Simulation summary

| Crystal | Functional | Remark | Result |
|---|---|---|---|
| amorphous 60.3HfO2·18.6La2O3·9.6Ta2O5·11.5SiO2 | r2SCAN+rVV10 | a learned potential made the glass | ρ 7.456 g/cm3; Young modulus 98.964 GPa; mean cation coordination number 6.118; average nearest-neighbor bond length 2.181 angstrom; formation energy -3.578 eV atom⁻¹ |
| a-Ge12Si26Te9S53 | r2SCAN+rVV10 | a learned potential made the glass | ρ 2.558 g/cm3; Young modulus 14.583 GPa; average coordination number Z 2.737; average nearest-neighbor bond length 2.267 angstrom; formation energy -0.453 eV atom⁻¹ |
| amorphous As33Si15Ge6Se46 | HSE06 | a learned potential made the glass | calculated band gap excluding tail states 2.214 eV |
| a-Si36.36N18.18O45.45 | r2SCAN+rVV10 | a learned potential made the glass; the cells have voids | isochoric specific heat capacity from harmonic phonons at 500 K 0.965 J/g·K; isochoric specific heat capacity from harmonic phonons at 600 K 1.03 J/g·K |